Within DFT (PBE), Zr2GeSiO8 (I-4) (+3% biaxial strain in the (110) plane, other dimensions held) is found to have a strain-induced change in total energy of 23.95 meV per atom and an average in-plane stress (σxx + σyy)/2 (tensile > 0) of 11.78 GPa.
SnGeSi2O8 (Imm2, No. 44) (uniaxial [010] strain of +1.5%, laterally clamped) was studied in rigid-ion Morse (force field), where its strain-induced change in total energy equals 2.794 meV per atom and its uniaxial stress (+ tensile, − compressive) equals 6.107 GPa.
Within GFN1-xTB (tight binding), InGaN2 (Pmc21) (+0.75% uniaxial strain along [010]) is found to have a strain-induced change in total energy of 0.270 meV per atom and a uniaxial stress (+ tensile, − compressive) of 0.782 GPa.
Within DFT (LDA), 3R-MoSe2 (R3m) (-3% biaxial strain in the (0001) plane) is found to have a strain-induced change in total energy of 27.04 meV per atom and an average in-plane stress (σxx + σyy)/2 (tensile > 0) of -7.653 GPa.
Ga3Al3N5As (Cm, No. 8) (biaxially strained by +2% in the (010) plane) was studied in DFT (PBE), where its strain-induced change in total energy equals 6.727 meV per atom and its average in-plane stress (σxx + σyy)/2 (tensile > 0) equals 4.389 GPa.
Within DFT (r2SCAN), rock-salt ScN (uniaxial [001] strain of +3%) is found to have a strain-induced change in total energy of 10.44 meV per atom and a uniaxial stress (+ tensile, − compressive) of 9.287 GPa.
Within DFT (PBEsol), ordered InP0.5As0.5 (P3m1, No. 156) (under biaxial strain of +3% in the (0001) plane, other dimensions fixed) is found to have a strain-induced change in total energy of 20.27 meV per atom and an average in-plane stress (σxx + σyy)/2 (tensile > 0) of 3.770 GPa.
SiO2 (P6222, No. 180) (uniaxial [1-100] strain of +1.5%) was studied in r²SCAN+D3(BJ), where its strain-induced change in total energy equals 1.149 meV per atom and its uniaxial stress (+ tensile, − compressive) equals 2.027 GPa.
Within DFT (PBEsol), Y2GeSiO7 (Cm, No. 8) (biaxially strained by -1% in the (001) plane) is found to have a strain-induced change in total energy of 1.612 meV per atom and an average in-plane stress (σxx + σyy)/2 (tensile > 0) of -1.804 GPa.
LiAlS2 (P3m1, No. 156) (biaxially strained by -3% in the (0001) plane) was studied in DFT (PBEsol), where its strain-induced change in total energy equals 13.16 meV per atom and its average in-plane stress (σxx + σyy)/2 (tensile > 0) equals -3.606 GPa.
Cd2SSe (Pmn21) (+2.4% shear strain between [100] and [010]) was studied in PET-MAD-S 1.6 (machine-learned potential), where its strain-induced change in total energy equals 0.749 meV per atom and its shear stress equals 0.358 GPa.
MgGeN2 (P3m1, No. 156) (uniaxial [0001] strain of +1.6%) was studied in hybrid DFT (HSE06) (remark: doubtful: it includes the strain energy of another functional's geometry), where its strain-induced change in total energy equals 6.277 meV per atom.
Pb2HfNbO6 (P4/mmm, No. 123) (uniaxial [100] strain of -2%) was studied in SevenNet-0 (machine-learned potential), where its strain-induced change in total energy equals 4.652 meV per atom and its uniaxial stress (+ tensile, − compressive) equals -5.370 GPa.
Within DFT (PBEsol), Pt4TiSi3 (Pm, No. 6) (under biaxial strain of -2.4% in the (010) plane, other dimensions fixed) (remark: doubtful) is found to have a strain-induced change in total energy of 20.70 meV per atom.
Within r²SCAN+rVV10, PbSbAsO6 (P-31c, No. 163) (biaxially strained by -1.2% in the (0001) plane) (remark: doubtful: it includes the strain energy of another functional's geometry) is found to have a strain-induced change in total energy of 0.065 meV per atom.
β-Si3N4 (P63/m) (+2% uniaxial strain along [1-100], other dimensions held) was studied in PET-OMat-S (machine-learned potential), where its strain-induced change in total energy equals 5.112 meV per atom and its uniaxial stress (+ tensile, − compressive) equals 7.748 GPa.
w-BN (P63mc, No. 186) (uniaxial [0001] strain of +2%, laterally clamped) was studied in vdW-DF-cx, where its strain-induced change in total energy equals 7.410 meV per atom and its uniaxial stress (+ tensile, − compressive) equals 19.15 GPa.
Within PET-OMat-S (machine-learned potential), ordered Sb2Se0.75Te0.25 (P3m1, No. 156) (biaxially strained by -3.6% in the (0001) plane) (remark: doubtful: it relaxed to a cell whose proportions differ from the given one's by over 8%) is found to have a strain-induced change in total energy of 16.95 meV per atom and an average in-plane stress (σxx + σyy)/2 (tensile > 0) of -2.436 GPa.
ordered Si0.5Ge0.5 (P-3m1, No. 164) (uniaxial [0001] strain of -1.5%) was studied in Tersoff (force field), where its strain-induced change in total energy equals 2.458 meV per atom and its uniaxial stress (+ tensile, − compressive) equals -2.485 GPa.
AlInO3 (R3c, No. 161) (biaxially strained by -0.8% in the (0001) plane) was studied in PET-OMAD-S (machine-learned potential), where its strain-induced change in total energy equals 1.810 meV per atom and its average in-plane stress (σxx + σyy)/2 (tensile > 0) equals -3.589 GPa.
Within MACE-MPA-0 (machine-learned potential), Cd3HgS2Se2 (Pmm2, No. 25) (biaxially strained by -0.75% in the (100) plane) is found to have a strain-induced change in total energy of 0.670 meV per atom and an average in-plane stress (σxx + σyy)/2 (tensile > 0) of -0.506 GPa.
Cu2PbGeS4 (I-4) (+2.4% biaxial strain in the (001) plane, other dimensions held) was studied in PET-MAD-S 1.6 (machine-learned potential), where its strain-induced change in total energy equals 9.338 meV per atom and its average in-plane stress (σxx + σyy)/2 (tensile > 0) equals 2.724 GPa.
GaAl2N3 (P3m1, No. 156) (uniaxial [0001] strain of +1%) was studied in SevenNet-0 (machine-learned potential), where its strain-induced change in total energy equals 1.186 meV per atom and its uniaxial stress (+ tensile, − compressive) equals 3.473 GPa.
Mg2PBr (R3m, No. 160) (biaxially strained by -3% in the (11-20) plane) was studied in DFT (PBEsol), where its strain-induced change in total energy equals 7.006 meV per atom and its average in-plane stress (σxx + σyy)/2 (tensile > 0) equals -1.328 GPa.
ScGeSbTe4 (Cmme) (+0.8% biaxial strain in the (001) plane) was studied in MACE-MPA-0 (machine-learned potential), where its strain-induced change in total energy equals 0.854 meV per atom and its average in-plane stress (σxx + σyy)/2 (tensile > 0) equals 0.551 GPa.
ordered W0.75Mo0.25S2 (Imm2, No. 44) (uniaxial [100] strain of +2%) was studied in MACE-MPA-0+D3(BJ) (machine-learned potential), where its strain-induced change in total energy equals 5.455 meV per atom and its uniaxial stress (+ tensile, − compressive) equals 4.756 GPa.
Within CHGNet 0.3.0+D3(BJ) (machine-learned potential), Hf2ZrTiO8 (I-4) (-1.2% biaxial strain in the (100) plane) is found to have a strain-induced change in total energy of 2.399 meV per atom and an average in-plane stress (σxx + σyy)/2 (tensile > 0) of -3.693 GPa.
Within DFT (PBEsol), Cd4Hg2SeS5 (P3m1, No. 156) (biaxially strained by +4.5% in the (11-20) plane) is found to have a strain-induced change in total energy of 27.44 meV per atom and an average in-plane stress (σxx + σyy)/2 (tensile > 0) of 3.805 GPa.
GeSc2SeTe3 (Imm2, No. 44) (biaxially strained by -2.4% in the (001) plane) was studied in SevenNet-l3i5 (machine-learned potential), where its strain-induced change in total energy equals 12.10 meV per atom and its average in-plane stress (σxx + σyy)/2 (tensile > 0) equals -2.861 GPa.
Within optB88-vdW, Ga2In2AsSb3 (Pm) (-3% biaxial strain in the (100) plane) is found to have a strain-induced change in total energy of 18.07 meV per atom and an average in-plane stress (σxx + σyy)/2 (tensile > 0) of -3.148 GPa.
Within SevenNet-0 (machine-learned potential), ordered Sc0.5Al0.5N (I41/amd, No. 141) (biaxially strained by +0.8% in the (001) plane) is found to have a strain-induced change in total energy of 1.591 meV per atom and an average in-plane stress (σxx + σyy)/2 (tensile > 0) of 3.092 GPa.
GeScSb3S7 (P3m1, No. 156) (uniaxial [0001] strain of -2%) was studied in hybrid DFT (HSE06) (remark: doubtful: it includes the strain energy of another functional's geometry), where its strain-induced change in total energy equals 3.673 meV per atom.